When tetragonal lithium metaborate is calculated with r2SCAN meta-GGA, the ε_s is 8. When ZnIr2Te4 (Fd-3m) is calculated with r2SCAN+rVV10, the ε_s is 16.